crystal & space group & method & result \\
\hline
Ag7Cu & Fm-3m & GFN1-xTB (tight binding) & G_Hill 23.44 GPa; Young's modulus (Voigt–Reuss–Hill average) 65.61 GPa; single-crystal elastic constant C11 129.2 GPa; single-crystal elastic constant C12 98.68 GPa; single-crystal elastic constant C44 31.24 GPa; Poisson's ratio (Voigt–Reuss–Hill average) 0.400 \\
CaPb4Se5 & No. 87 & PET-OMat-S (machine-learned potential) & G_Hill 24.98 GPa; Young's modulus (Voigt–Reuss–Hill average) 63.51 GPa; single-crystal elastic constant C11 98.96 GPa; single-crystal elastic constant C12 26.09 GPa; single-crystal elastic constant C13 13.70 GPa; single-crystal elastic constant C33 112.0 GPa \\
W2SeS2Te & No. 1 & SevenNet-0+D3(BJ) (machine-learned potential) & G_Hill 15.51 GPa; Young's modulus (Voigt–Reuss–Hill average) 42.18 GPa; ω_max(Γ) of the simulation cell 397.1 cm-1; mixing energy relative to W2S3Te and W2Se3Te in the Cm structure 1.403 meV atom⁻¹; Poisson's ratio (Voigt–Reuss–Hill average) 0.360 \\
Ru4Zr3Ge & Im-3m & PET-OMat-S (machine-learned potential) & G_Hill 82.91 GPa; Young's modulus (Voigt–Reuss–Hill average) 216.8 GPa; ω_max(Γ) of the simulation cell 247.9 cm-1; mixing energy relative to RuGe and RuZr in the Pm-3m structure -44.23 meV atom⁻¹; Poisson's ratio (Voigt–Reuss–Hill average) 0.308; polycrystalline P-wave velocity 5.618 km s⁻¹ \\
Sr2ScSbO6 & No. 12 & GGA-PBEsol & G_Hill 74.75 GPa; Young's modulus (Voigt–Reuss–Hill average) 193.0 GPa; Poisson's ratio (Voigt–Reuss–Hill average) 0.291; polycrystalline P-wave velocity 6.714 km s⁻¹; vt (polycrystal) 3.645 km s⁻¹; elastic Debye temperature θD 515.9 K \\
LiCuAl2Se4 & I-42m & PET-OMat-S (machine-learned potential) & G_Hill 23.88 GPa; Young's modulus (Voigt–Reuss–Hill average) 62.03 GPa; single-crystal elastic constant C11 72.48 GPa; single-crystal elastic constant C12 45.10 GPa; single-crystal elastic constant C13 38.79 GPa; single-crystal elastic constant C33 72.90 GPa \\
YCu4In & F-43m & PET-OMAD-S (machine-learned potential) & G_Hill 50.54 GPa; Young's modulus (Voigt–Reuss–Hill average) 130.1 GPa; single-crystal elastic constant C11 152.8 GPa; single-crystal elastic constant C12 76.12 GPa; single-crystal elastic constant C44 60.83 GPa; Poisson's ratio (Voigt–Reuss–Hill average) 0.287 \\
Na2ScO6I & No. 148 & rVV10 & G_Hill 63.77 GPa; Young's modulus (Voigt–Reuss–Hill average) 162.6 GPa; single-crystal elastic constant C11 228.2 GPa; single-crystal elastic constant C12 74.23 GPa; single-crystal elastic constant C13 70.83 GPa \\